{"compound": "Ba3SrIr2O9", "space_group": "C2/c", "method": "r²SCAN", "Ir spin moment magnitude (with SOC) [Bohr magnetons]": 0.20}
{"compound": "Cs2IrBrCl5", "space_group": "I4mm", "method": "r2SCAN+rVV10", "Ir spin moment magnitude (with SOC) [Bohr magnetons]": 0.16}
{"compound": "TiCuAu₂", "space_group": "Pmmm", "method": "r²SCAN", "Ti spin moment magnitude (with SOC) [Bohr magnetons]": 0.73}
{"compound": "InGaIrO6", "space_group": "P-31c", "method": "r²SCAN", "Ir spin moment magnitude (with SOC) [Bohr magnetons]": 0.95, "O spin moment magnitude (with SOC) [Bohr magnetons]": 0.14}
{"compound": "CdIrBr₆", "space_group": "C2/m", "method": "r2SCAN+rVV10", "Ir spin moment magnitude (with SOC) [Bohr magnetons]": 0.33}
{"compound": "CuIrO₄", "space_group": "I4₁md", "method": "r²SCAN", "Ir spin moment magnitude (with SOC) [Bohr magnetons]": 0.31}
{"compound": "K2IrBr2F4", "space_group": "C2/m", "method": "r²SCAN", "Ir spin moment magnitude (with SOC) [Bohr magnetons]": 0.27, "net spin magnetisation including spin-orbit coupling [μB per formula unit]": 0.50}
{"compound": "Sr₂CrNpO₆", "space_group": "I4/m", "method": "r2SCAN+U", "Cr spin moment magnitude (with SOC) [Bohr magnetons]": 2.41, "Np spin moment magnitude (with SOC) [Bohr magnetons]": 1.61}
{"compound": "BaIrF6", "space_group": "R-3", "method": "r²SCAN", "Ir spin moment magnitude (with SOC) [Bohr magnetons]": 0.07, "net spin magnetisation including spin-orbit coupling [μB per formula unit]": 0.15}
{"compound": "Li₄TiIrO₆", "space_group": "C2", "method": "r²SCAN", "Ir spin moment magnitude (with SOC) [Bohr magnetons]": 0.30, "net spin magnetisation including spin-orbit coupling [μB per formula unit]": 0.64}
{"compound": "hexagonal perovskite Ba₃MgIr₂O₉", "method": "r²SCAN", "Ir spin moment magnitude (with SOC) [Bohr magnetons]": 0.35}
{"compound": "NaAgIrF6", "space_group": "P-31c", "method": "r²SCAN", "Ir spin moment magnitude (with SOC) [Bohr magnetons]": 0.03, "net spin magnetisation including spin-orbit coupling [μB per formula unit]": 0.07}
{"compound": "Cs2Cu3IrF12", "space_group": "R-3m", "method": "r²SCAN", "Ir spin moment magnitude (with SOC) [Bohr magnetons]": 0.02, "net spin magnetisation including spin-orbit coupling [μB per formula unit]": 0.23}
{"compound": "BaSrIrO₄", "space_group": "I4mm", "method": "r²SCAN", "Ir spin moment magnitude (with SOC) [Bohr magnetons]": 0.21, "net spin magnetisation including spin-orbit coupling [μB per formula unit]": 0.46}
{"compound": "Ca₂TiIrO₆", "space_group": "P2₁/c", "method": "r²SCAN", "Ir spin moment magnitude (with SOC) [Bohr magnetons]": 0.10, "net spin magnetisation including spin-orbit coupling [μB per formula unit]": 0.03}
{"compound": "CdIrF₆", "space_group": "R3̄", "method": "r²SCAN", "Ir spin moment magnitude (with SOC) [Bohr magnetons]": 0.06, "net spin magnetisation including spin-orbit coupling [μB per formula unit]": 0.12}